First-principles data

We ran r²SCAN+rVV10 on tetragonal ordered CdTe<sub>0.5</sub>S<sub>0.5</sub> [P-4m2] and found that its net spin moment is 0.00 Bohr magnetons per atom. When triclinic Zn<sub>8</sub>Ti<sub>7</sub>SiN<sub>16</sub> [P1] is calculated with r²SCANh, the ρ is 4.92 g/cm³ and the decomposition energy (negative if stable) is 9 meV/atom. When AgMgGaTe3 [I-42d] is calculated with the study of doping limits (r²SCAN+rVV10, against HSE06's band edges), the p-type doping limit relative to the valence band maximum is 0.42 eV and the n-type dopability limit below the conduction-band minimum (CBM) is 0.625 eV. When rhombohedral Gd<sub>2</sub>Zn<sub>17</sub> [R-3m] is calculated with DFT (r2SCAN), the E<sub>f</sub> is -0.28 eV atom⁻¹. When triclinic Al<sub>24</sub>WB<sub>7</sub>N<sub>32</sub> [P1] is calculated with DFT (r2SCAN), the rigidity modulus is 123 GPa and the Young's modulus of elasticity is 309 GPa. When rhombohedral Hg<sub>2</sub>NiTeO<sub>6</sub> [R-3] is calculated with a search for hops corrected in HSE06 (with a learned potential, which alone relaxed some or all structures) (remark: here with no correction for the supercell's size), the V_O hopping barrier E<sub>mig</sub> for the easiest percolating pathway at the HSE06 level is 1.52 eV. When an interstitial lithium atom (Li<sub>i</sub>) in tetragonal Ag<sub>2</sub>CuPS<sub>4</sub> [I-4] is calculated with r²SCAN, against HSE06's band edges, the donor transition level below the conduction band minimum is 0.41 eV, the acceptor ionization energy ΔE<sub>A</sub> from the valence band edge is 1.93 eV and the ionization energy of the deepest defect level, measured from the nearer band edge is 0.41 eV. We ran DFT (r2SCAN) on Ti3Si2 [P4/mbm] and found that its bulk modulus K is 153 GPa. When tetragonal CoRu<sub>6</sub>Al [P4/mmm] is calculated with DFT (r2SCAN), the elongation of the Wulff polyhedron is 1.01, the flatness of the equilibrium crystal shape is 1, the area-averaged γ of the equilibrium crystal shape (ECS) is 2.29 J/m2, the energy of formation for a particle 5 nanometres in size is 0.290 eV atom⁻¹ and the Wadell sphericity of the Wulff polyhedron is 0.92. We ran DFT (r2SCAN) on an orthorhombic Sr<sub>2</sub>Si<sub>5</sub>N<sub>8</sub>(112) slab [Pmn2<sub>1</sub>] (remark: may be polar) and found that its E<sub>surf</sub> is 2.07 J/m2. We ran r²SCAN+rVV10 on cubic Gd<sub>6</sub>Zn<sub>23</sub> [Fm-3m] and found that its rigidity modulus is 47 GPa and its Young's modulus of elasticity is 120 GPa. When a tetragonal LaAl<sub>11</sub>(101) slab [I4<sub>1</sub>/amd] is calculated with DFT (r2SCAN), the E<sub>surf</sub> is 0.93 J/m2. We ran DFT (r2SCAN) on rhombohedral yttrium monoxide [R-3m] and found that its elongation of the Wulff polyhedron is 1.31, its flatness of the equilibrium crystal shape is 1, its percentage area of the main crystallographic form in the equilibrium habit is 56 %, its area-averaged γ of the equilibrium crystal shape (ECS) is 0.973 J/m2, its energy of formation for a particle 5 nanometres in size is -2.995 eV atom⁻¹ and its Wadell sphericity of the Wulff polyhedron is 0.92. When a (110)-oriented Heusler Ag2InPr surface is calculated with the study of adsorption in BEEF-vdW (on RPBE's structures), the σ<sub>BEEF</sub>-vdW(ΔE<sub>ads</sub>(O)) is 0.24 eV. We ran r²SCAN+rVV10 on a tetragonal Ag<sub>2</sub>SeF<sub>6</sub>(110) slab [P4<sub>2</sub>/mnm] and found that its semilocal electron affinity χ = E<sub>vac</sub> − E<sub>C</sub> is 3.37 eV and its semilocal IP is 6.30 eV. We ran DFT (r2SCAN) on Fe2RhB2 [P4/mbm] (remark: the magnetic order is undecided) and found that its net spin moment is 1.14 Bohr magnetons per atom. We ran DFT (r2SCAN) on monoclinic samarium orthoantimonate [P2<sub>1</sub>/c] and found that its atomic volume is 13.0 Å³ per atom. When monoclinic MgPdIn<sub>3</sub> [C2/m] is calculated with r²SCAN+rVV10, the rigidity modulus is 20 GPa and the Young's modulus of elasticity is 54 GPa. We ran DFT (PBEsol) on low-pressure magnesium boron nitride and found that its E<sub>f</sub> is -0.90 eV atom⁻¹. We ran r²SCANh on trigonal Ca<sub>7</sub>Pd<sub>8</sub>SnTe<sub>8</sub>O<sub>48</sub> [P-3] and found that its calculated band gap is 1.46 eV. We ran DFT (PBEsol) on a trigonal La<sub>6</sub>Ir<sub>2</sub>Pt(10-11) slab [P-31m] and found that its E<sub>surf</sub> is 0.81 J/m2. We ran r²SCAN+rVV10 on a tetragonal ThMo<sub>2</sub>Ge<sub>2</sub>C(102) slab [P4/mbm] and found that its E<sub>surf</sub> is 2.00 J/m2. We ran hybrid DFT (HSE06) on cubic rubidium aluminate [Fd-3m] and found that its calculated min. direct gap is 5.14 eV. We ran r²SCAN+rVV10 on trigonal Nb<sub>3</sub>TeBr<sub>3</sub>Cl<sub>4</sub> [P3m1] and found that its E<sub>f</sub> is -1.33 eV atom⁻¹.